an O vacancy with added 2 H near the interface of amorphous SiO2 on amorphous InGaZnO4 (model 2) (5.7 Å into the amorphous SiO2 from interface 1) was studied in HSE06 (remark: one site in one model; not checked against measurements), where its passivation energy gain relative to 2 free H atoms (positive = bound), for charge 0 both with and without the added atoms equals 5.27 eV and its energy required to remove 2 H as free atoms, with E_F at the CBM of amorphous InGaZnO4 equals 5.27 eV.
missing O atom with 2 H atoms added, near the boundary of amorphous HfO2 on amorphous In3GaZn2O8 (0.0 Å into the amorphous HfO2 from interface 2) was studied in HSE06 (remark: one site in one model; includes a wider rearrangement of the stack; a lower structure may be missing; not checked against measurements), where its passivation energy gain relative to 2 free H atoms (positive = bound), for charge +2 both with and without the added atoms equals 4.98 eV.
missing O atom with 2 H atoms added, near the boundary of amorphous HfO2 on amorphous InGa3Zn2O8 (2.0 Å into the amorphous HfO2 from interface 1) was studied in HSE06 (remark: one site in one model; includes a wider rearrangement of the stack; a lower structure may be missing; not checked against measurements), where its passivation energy gain relative to 2 free H atoms (positive = bound), for charge +2 both with and without the added atoms equals 3.92 eV.
Within HSE06, missing O atom with 2 H atoms added, near the boundary of amorphous HfO2 on amorphous InGaZn4O7 (1.8 Å into the amorphous HfO2 from interface 1) (remark: one site in one model; the defect moves or rebonds away from this site; a lower structure may be missing; the passivant doesn't stay bonded at the defect; not checked against measurements) is found to have a passivation energy gain relative to 2 free H atoms (positive = bound), for the Fermi level at E_V in a-InGaZn4O7 of 10.07 eV, an energy required to remove 2 H as free atoms, with E_F at the mid-gap of amorphous InGaZn4O7 of 7.59 eV and an energy required to remove 2 H as free atoms, with E_F at the CBM of amorphous InGaZn4O7 of 5.12 eV.
Within HISS, missing O atom with 2 H atoms added, near the boundary of amorphous Al2O3 on amorphous InGaZnO4 (2.0 Å into the amorphous Al2O3 from interface 1) (remark: one site in one model; a lower structure may be missing; not checked against measurements) is found to have a passivation energy gain relative to 2 free H atoms (positive = bound), for charge +2 both with and without the added atoms of 4.81 eV and an energy required to remove 2 H as free atoms, with E_F at the CBM of amorphous InGaZnO4 of 4.81 eV.
Within r2SCAN, missing O atom with 2 H atoms added, near the boundary of amorphous Al2O3 on amorphous InGaZn4O7 (1.0 Å into the amorphous InGaZn4O7 from interface 1) (remark: one site in one model; a lower structure may be missing; not checked against measurements) is found to have a passivation energy gain relative to 2 free H atoms (positive = bound), for charge +2 both with and without the added atoms of 5.32 eV.
missing O atom with 2 H atoms added, near the boundary of amorphous HfO2 on amorphous In2O3 (1.0 Å into the amorphous HfO2 from interface 1) was studied in r2SCAN (remark: one site in one model; a lower structure may be missing; not checked against measurements), where its passivation energy gain relative to 2 free H atoms (positive = bound), for charge +2 both with and without the added atoms equals 5.46 eV.
missing O atom with 2 H atoms added, near the boundary of amorphous Al2O3 on amorphous InGa3Zn2O8 (5.2 Å into the amorphous Al2O3 from interface 1) was studied in r2SCAN (remark: one site in one model; a lower structure may be missing; not checked against measurements), where its passivation energy gain relative to 2 free H atoms (positive = bound), for charge +2 both with and without the added atoms equals 5.98 eV and its energy required to remove 2 H as free atoms, with E_F at the CBM of amorphous InGa3Zn2O8 equals 5.98 eV.
missing O atom with 2 H atoms added, near the boundary of amorphous HfO2 on amorphous InGaZnO4 (0.0 Å into the amorphous HfO2 from interface 1) was studied in r2SCAN (remark: one site in one model; includes a wider rearrangement of the stack; a lower structure may be missing; the passivant doesn't stay bonded at the defect; its depth differs with its charge; not checked against measurements), where its passivation energy gain relative to 2 free H atoms (positive = bound), for the Fermi level at E_V in a-InGaZnO4 equals 9.30 eV, its energy required to remove 2 H as free atoms, with E_F at the mid-gap of amorphous InGaZnO4 equals 7.79 eV and its energy required to remove 2 H as free atoms, with E_F at the CBM of amorphous InGaZnO4 equals 6.28 eV.
an O vacancy with added 2 H near the interface of HfO2 on Si(001) (0.3 Å into the amorphous HfO2 from interface 1, the upper (001) face of Si against HfO2) was studied in HSE06 (remark: one site in one model; not checked against measurements), where its passivation energy gain relative to 2 free H atoms (positive = bound), for charge +1 both with and without the added atoms equals 4.54 eV.
a regular As-As bond with added 2 H near the interface of Al2O3 on As-terminated In0.5Ga0.5As(001) (1.2 Å into the In0.5Ga0.5As from interface 1, the upper As-terminated (001) face of In0.5Ga0.5As against Al2O3) was studied in r2SCAN (remark: one site in one model; not checked against measurements), where its passivation energy gain relative to 2 free H atoms (positive = bound), for charge +1 both with and without the added atoms equals 4.55 eV, its passivation energy gain relative to 2 free H atoms (positive = bound), for charge 0 both with and without the added atoms equals 4.42 eV and its binding energy (positive if bound) relative to 2 free H atoms (Fermi level at the CBM of In0.5Ga0.5As) equals 4.42 eV.
V_O + 2 H near the m-HfO2(001)/a-SiO2 interface (0.5 Å into the monoclinic HfO2 from interface 2) was studied in HSE06 (remark: one site in one model; includes a wider rearrangement of the stack; the passivant doesn't stay bonded at the defect; a nearby site is lower; a lower state of another sort isn't counted; not checked against measurements), where its binding energy (positive if bound) relative to 2 free H atoms (Fermi level at the VBM of monoclinic HfO2) equals 10.24 eV.